First-principles data

Task: estimate the LDA result for HfBe (#65) (remark: doubtful: it includes the strain energy of another functional's geometry).
Answer: alloy formation energy referenced to the P63/mmc phases of beryllium and hafnium -138.2 meV per atom